First-principles data

[HSE06] KGdSeS [P2/m, monoclinic]: calculated energy band gap = 2.55 eV
[HSE06] Zn4S2TeSe [P2221], 2 + 2 superlattice: calculated energy band gap = 2.46 eV
[LDA (VWN)] cesium thulium oxide CsTmO2 [R-3m, rhombohedral]: calculated energy band gap = 0.00 eV
[HSE06] NbW3 intermetallic [Immm, orthorhombic]: calculated energy band gap = 0.00 eV